We ran r2SCAN+rVV10 on a substrate-free ZrO2 film with a thickness of 4 cation layers, cut parallel to the (001) plane of the polar Pca21 crystal (c as polar axis, both surfaces F-substituted, each with 2 × (2 F for one O) per 27 Å², P+ and P− faces as cut) (remark: not checked against measurements; the film left that phase as it relaxed, and what it became depends on the search) and found that its average bond length of 2-fold coordinated F at the positive polar surface is 2.12 Å, its average Bader charge on F atoms bonded to 2 cations at the positively polarized surface is -0.75 e, its average bond length of 3-fold coordinated O at the positive polar surface is 2.08 Å and its average Bader charge on O atoms bonded to 3 cations at the positively polarized surface is -1.29 e.